DFT results

rhombohedral strontium bismuth bromide (Sr$_{2}$BiBr) (R$\bar{3}$m, rhombohedral); DFT-r2SCAN; hole eff. mass (directional harmonic avg.) 0.410 m_0
NiAs-type SnCu (P6$_{3}$/mmc, hexagonal); PBEsol+SOC; calculated band gap 0.00 eV
monoclinic ScFeSiSe (C2/m, monoclinic), 2/2 superlattice; SevenNet-l3i5 (machine-learned potential); E$_{form}$ -0.68 eV/atom
rhombohedral AgInSeS (R3m, rhombohedral), 1/1 superlattice; DFT-PBEsol; E$_{form}$ -0.35 eV/atom
LaYTa2O8 (P2), 1 + 1 superlattice; r²SCAN-L; conduction-band effective mass 1.76 m_0
rhombohedral InBiTeSe (R3m, rhombohedral), 1/1 superlattice; PET-OMAD-S+D3(BJ) (machine-learned potential); V/N 27.9 Å³/atom
monoclinic MgCdZnHgSe$_{4}$ (Pm, monoclinic), 2/2 superlattice; DFT-HSE06; V/N 26.9 Å³/atom
monoclinic Nb-Ni-Pt compound Nb$_{2}$NiPt (P2/m, monoclinic), 2/2 superlattice; DFT-r2SCAN; E$_{form}$ -0.39 eV/atom